Ca6Mg2Sr (P4/mmm), Y-for-Ca substitution (YCa) (site 2 of 3), on 1 of 24 sublattice sites
functional: HSE06
mean density of states in a window of roughly ±0.4 eV centred on EF: 0.884 states/eV per atom

I6SnSr2 (C2/m), freestanding sheet, 2-layer slab
functional: HSE06+D3
conduction-band effective mass: 0.49 mₑ

AlOTi3 (Cmcm)
functional: LDA
mean density of states in a window of roughly ±0.4 eV centred on EF: 0.662 states/eV per atom

MgPd4Pt (Cmmm), neutral B at an interstitial site (B_{i}), 36-atom cell, chemical potentials of the pure elements
functional: r2SCAN+D3(BJ)-ATM
remark: doubtful: it includes the strain energy of another functional's geometry
formation energy: -1.09 eV